DFT results

hybrid DFT (HSE06) run on LaYO3 (No. 156) finished: calculated smallest valence-to-conduction band separation at the same k-point = 5.98 eV
vdW-DF3-opt2 run on GeSb2As2Te4 (No. 156) finished: calculated density = 6.36 g/cc, E_hull (compound itself excluded from the hull) = 43 meV/atom, DOS(EF) = 0.02 per eV per atom
DFT (r2SCAN) run on Ba2FeNbO6 (Fm-3m) finished: volume = 13 Å³ per atom
PBEsol+U+V (U and V by linear response) run on BaCoF4 (No. 36), element: Co finished: PBEsol+U+V band gap = 5.50 eV